[HSE06 ΔSCF on r2SCAN+rVV10 geometries] F-terminated m-HfO2(-111) (18.3 F nm⁻²), surface Hf atom (bonded to 4 F and 4 O; 2.2 Å below the adsorbate-free surface's top heavy atom) beside intact adsorbed PH3, adsorbed at a surface density of 0.76 × 10¹⁴ per cm² (remark: its lab check passed, but had no case like this; the surface is metastable, as it has a lower form; its calibration, in a metal, may not carry over; a bond of the surface opens; less sure for a transition metal in a compound): core-level Hf 4f7/2 binding energy (from the vacuum level of the adsorbate-free surface, calibrated to one measured line) = 24.93 eV